formula  symmetry  system  method  remark  κ_lat at 300 K with the defect modeled as a pure force-constant perturbation [W/mK]
4H-silicon carbide  P6₃mc, no. 186  C-site Y, 4H polytype, quasi-cubic (k) C site, charge +2, 1 unpaired electron, Y relaxed off the site, no free-carrier scattering, 1e20 defects/cm³, averaged over directions  r2SCAN + T-matrix and Boltzmann transport  this method missed its lab check on dopants that give free carriers; the defect's scattering is probably a little low; leaves out scattering by the defect's spin or reorientation  165